DFT results

| Formula | Space group | System | Functional | Remark | Result |
|---|---|---|---|---|---|
| TlPrTe2 | R-3m | (0001) surface, ending in half a plane of Tl over Te, from the bulk band edges | r²SCAN+rVV10 | 4f levels left out | ionization energy 3.66 eV |
| alpha-quartz SiO$_{2}$ | - | Na interstitial adjacent to Zr substituting for Si | HSE06 hybrid DFT | - | binding energy (positive if they attract) (Zr_Si(0) + Na_i(+1) → Zr_Si–Na_i(+1)) 0.16 eV |